{"compound": "otherwise Cl-covered Si(001)-2×1", "system": "reaction H2S(g) → SH* + H* (dissociative adsorption) at the two atoms of one dimer (bare Si and bare Si), 2.36 nm² cell", "method": "HSE06-D3(BJ)//r2SCAN+rVV10", "remark": "not checked against measurements", "pre-reaction adsorption energy, negative when bound [eV]": -1.28, "reaction energy from separated reactants to product [eV]": -2.82}
{"compound": "α-cristobalite SiO2(101) with 4.9 single silanols per nm²", "system": "reaction O-H* + SiCl4 → O-SiCl3* + HCl (first ligand exchange), 1.63 nm² cell", "method": "RPBE//r2SCAN+rVV10", "remark": "not checked against measurements", "pre-reaction adsorption energy, negative when bound [eV]": 0.25, "net reaction energy including product desorption, from separated reactants to separated products [eV]": -0.06, "reaction energy ΔE, separated reactants → adsorbed products (before desorption) [eV]": -0.16, "desorption energy E_des (gaseous product) [eV]": 0.10}